Crystal; Space group; System; experimental value; Method; Remark; Result
hexagonal Ga₂SeS; P-6m2; indium replacing gallium (next to 1 Ga and 3 Se), 1 of 16 replaced; -; LDA; -; "calculated widest gap near the Fermi level 0.698 eV; calculated gap between filled and empty levels 0.698 eV"
(010)-oriented monoclinic Pt₃NiSi₄ surface; P2₁/m; 3.5 Å thick film; -; r²SCAN; -; work function 4.81 eV
O3-NaTiO₂; -; zirconium replacing titanium, 1 of 7 replaced; -; PBE; -; "lattice constant a 3.051 Å; lattice constant c 16.64 Å; mean distance from the doped site to its 6 nearest neighbours 2.124 Å; change in volume per atom 3.647 %"
(010)-oriented monoclinic Ba₂BiTaO₆ surface; -; 6.0 Å thick film; -; PBEsol; -; surface energy 0.57 J/m2
rhombohedral Mn₃SnN; R-3m; -; Mn3SnN (T1 tetragonal (c/a > 1)): ordered moment 3.5 μB (for Mn, Mn(III) site, approximate, preliminary data, neutron diffraction); PBE+rVV10L; -; "density of states within about 0.4 eV of the Fermi level 0.689 states/eV per atom; largest spin moment on one atom 2.595 μB"
wurtzite ZnTe; -; -; ZnTe (F-43m): formation enthalpy -28.5 kcal/mol (298 K); r²SCAN+D3(BJ); doubtful: it includes the strain energy of another functional's geometry; formation energy -0.53 eV/atom
Al3Co; Pm-3m; -; -; optB88-vdW; -; volume 13.6 Å³/atom
NiW; -; (110) film, about 9 Å thick, with manganese in place of the outermost tungsten; -; r²SCAN; -; "density of states within about 0.2 eV of the Fermi level 0.695 states/eV per atom; spin polarisation near the Fermi level -6.33 %; largest spin moment on one atom 3.933 μB"
(110)-oriented zinc blende ZnSe surface; -; 14.2 Å thick film; bulk ZnSe (F-43m): band gap 2.8 eV (0 K); LDA; -; calculated band gap 1.39 eV
monoclinic B₄Ge; Cm; -; -; PBEsol; -; mean distance from Ge to its 4 nearest neighbours 2.101 Å
cubic ZnCdIn₄O₈; F-43m; -; -; SevenNet-l3i5 (machine-learned potential); -; "shear modulus (Hill average) 49.79 GPa; Young's modulus (Hill average) 133.3 GPa; highest zone-centre vibration of the computed cell 591.2 cm⁻¹; energy of mixing from CdIn2O4 and ZnIn2O4 in the Fd-3m structure 8.273 meV/atom; Poisson's ratio (Hill average) 0.338; longitudinal speed of sound in a polycrystal 5.586 km/s"
(110)-oriented zinc blende InSb surface; -; 11.5 Å thick film; bulk InSb (sphalerite, F-43m): band gap 0.17 eV (300 K, direct); r²SCAN; -; calculated smallest direct gap 0.876 eV
(100)-oriented β-Ga₂O₃ surface; C2/m; 6.0 Å thick film; bulk Ga2O3 (β, C2/m): optical gap 4.7 eV (single crystal, (100) face, UV transmission); LDA; -; calculated band gap 2.14 eV
WMoS₄; -; vanadium replacing tungsten in a sheet, 1 of 6 replaced; -; PBE; -; "lattice constant a 3.189 Å; lattice constant b 5.524 Å; height between the outermost atoms 3.131 Å; mean distance from the doped site to its 6 nearest neighbours 2.369 Å; change in area per atom 0.199 %"
(11-20)-oriented trigonal MgZnO₂ surface; P3m1; 9.8 Å thick film; Mg0.5Zn0.5O (alloy): band gap 4.5 eV (film); PBEsol; -; calculated band gap 2.06 eV
monoclinic HfZr₂N₃; P2/m; neutral interstitial nitrogen, supercell size: 24 atoms; -; PBE; -; largest shift of a host atom 0.304 Å
(100)-oriented monoclinic MgZn₅O₆ surface; C2; 9.7 Å thick film; -; PBEsol; -; ionization energy 6.15 eV
rhombohedral GeBiSbTe₄; R3m; -; -; LDA; -; formation energy -0.13 eV/atom
hexagonal MgAu₂Al; P6₃/mmc; -; -; r²SCAN+D3(BJ)-ATM; -; calculated band gap 0.00 eV
(111)-oriented diamond cubic Si surface; -; H-terminated 18.9 Å slab; -; PBEsol; -; ionization energy 4.68 eV
trigonal PtS₂; P-3m1; sheet, 2-layer-thick film; -; PBE+D3(BJ); -; "mean distance to the nearest neighbour 2.392 Å; height between the outermost atoms 7.256 Å; mean spacing of the layers 4.786 Å"
monoclinic Sn₂S₃Se; Cm; -; -; PBEsol+D3(BJ); doubtful: it includes the strain energy of another functional's geometry; formation energy -0.54 eV/atom
VNi₂; -; (010) film, about 7 Å thick, with chromium in place of the outermost vanadium; -; LDA (VWN); -; net magnetic moment 0.45 μB/atom
Hf2ZrS6; C2/m; -; -; MACE-MPA-0+D3(BJ) (machine-learned potential); -; "shear modulus (Hill average) 25.26 GPa; Young's modulus (Hill average) 64.26 GPa"
ZrSiC2; P3m1; -; -; HSE06; -; "calculated widest gap near the Fermi level 1.897 eV; calculated gap between filled and empty levels 1.897 eV"
(11-20)-oriented rhombohedral Al₂O₃ surface; R3m; 7.6 Å thick film; bulk Al2O3 (α (sapphire), R-3c): band gap 8.8 eV; HSE06@PBE; -; calculated smallest direct gap 4.984 eV
(110)-oriented tetragonal IrNiCuAl₃ surface; P4mm; 8.4 Å thick film; -; r²SCAN; -; density of states within about 0.2 eV of the Fermi level 0.381 states/eV per atom
monoclinic HfSi₂N₄; Cc; oxygen replacing nitrogen (site 1 of 4), with 4.17% oxygen; -; WC; -; "calculated widest gap near the Fermi level 1.663 eV; calculated gap between filled and empty levels 0.000 eV"
(001)-oriented tetragonal BaO₂ surface; -; 16.9 Å thick film; -; PBEsol; -; electron affinity 2.33 eV
(11-20)-oriented rhombohedral Mg₂SSe surface; R-3m; 3.8 Å thick film; -; r²SCAN; -; electron affinity 3.16 eV
(010)-oriented orthorhombic Zr₂GaBi surface; Amm2; 7.8 Å thick film; -; PBEsol; -; surface energy 1.61 J/m2
orthorhombic HfSnSi₂O₈; Imm2; -; -; PBE0@PBE; -; calculated band gap 5.51 eV